Calculations on Ca3CdLa3Pb (space group R-3m, No. 166) with DFT-PBE (remark: doubtful: it includes the strain energy of another functional's geometry) yield a mixing energy relative to Ca3La3Pb2 and Ca3La3Cd2 in the R-3m structure of 2.783 meV atom⁻¹.